Computed values

When pyrochlore Ti2Gd2O7 is calculated with r2SCAN meta-GGA, the density is 6.58 g/cm³, the energy above competing phases is -7 meV/atom and the cohesive energy is 6.98 eV/atom. When Ti2Gd2O7 (Fd-3m) is measured, the density is 6660 kg/m³.

When Co9Lu2Ca (R-3m) is calculated with r2SCAN meta-GGA, the density is 8.91 g/cm³, the energy above competing phases is 53 meV/atom, the cohesive energy is 4.51 eV/atom and the states at Fermi level is 0.84 per eV per atom.

When Ni9TaSb2 (P4/mmm) is calculated with r2SCAN meta-GGA, the density is 10.61 g/cm³, the energy above competing phases is 30 meV/atom, the cohesive energy is 4.75 eV/atom and the states at Fermi level is 0.46 per eV per atom.

We ran r2SCAN meta-GGA on BiCu3Se4 (I-42m) and found that its density is 6.37 g/cm³, its energy above competing phases is 38 meV/atom, its cohesive energy is 3.24 eV/atom and its states at Fermi level is 0.56 per eV per atom.

We ran r2SCAN meta-GGA on Bi2Au2K (I4/mmm) (non-spin-polarized) and found that its density is 9.59 g/cm³, its cohesive energy is 2.53 eV/atom and its states at Fermi level is 0.371 per eV per atom.

When LaGdO2 (R-3m) is calculated with r2SCAN meta-GGA, the density is 8.56 g/cm³, the energy above competing phases is 32 meV/atom, the cohesive energy is 6.46 eV/atom and the states at Fermi level is 0.30 per eV per atom.

We ran r2SCAN meta-GGA on Zr2NiN2 (I4/mmm) and found that its density is 7.40 g/cm³, its energy above competing phases is 3 meV/atom, its cohesive energy is 6.67 eV/atom and its states at Fermi level is 0.38 per eV per atom.

When Ca2LaAu3 (Cmmm) is calculated with r2SCAN meta-GGA, the density is 9.11 g/cm³, the energy above competing phases is 36 meV/atom, the cohesive energy is 3.89 eV/atom and the states at Fermi level is 0.59 per eV per atom.

When In3VO6 (R-3) is calculated with r2SCAN meta-GGA, the density is 6.59 g/cm³, the energy above competing phases is 38 meV/atom and the cohesive energy is 4.90 eV/atom.

When Zr2InS4 (Cm) is calculated with r²SCAN+rVV10, the density is 4.09 g/cm³, the energy above competing phases is 40 meV/atom, the cohesive energy is 5.36 eV/atom and the states at Fermi level is 0.36 per eV per atom.

When CuZrSiAs (P4/nmm) is calculated with DFT (PBEsol), the density is 6.81 g/cm³, the energy above competing phases is -3 meV/atom and the states at Fermi level is 0.16 per eV per atom.

We ran r²SCAN+rVV10 on Pd3Se2 (R32) and found that its density is 8.52 g/cm³, its energy above competing phases is 26 meV/atom, its cohesive energy is 4.05 eV/atom and its states at Fermi level is 0.37 per eV per atom.

We ran r2SCAN meta-GGA on YCrB2O6 (R-3) and found that its density is 4.22 g/cm³, its energy above competing phases is 14 meV/atom and its cohesive energy is 6.64 eV/atom.

We ran rev-vdW-DF2 on ZrGeTe4 (Cmc21) and found that its density is 6.30 g/cm³ and its energy above competing phases is -5 meV/atom.

We ran r2SCAN meta-GGA on InZnPd (Pnma) and found that its density is 9.34 g/cm³, its energy above competing phases is 50 meV/atom, its cohesive energy is 3.08 eV/atom and its states at Fermi level is 0.28 per eV per atom.

When MgGaH5 (Pnma) is calculated with r2SCAN meta-GGA, the density is 1.96 g/cm³, the energy above competing phases is 57 meV/atom and the cohesive energy is 2.38 eV/atom.